Q: What does r2SCAN+U give for rhombohedral FeF3 in R-3c?
A: The computed energy band gap is 4.15 eV.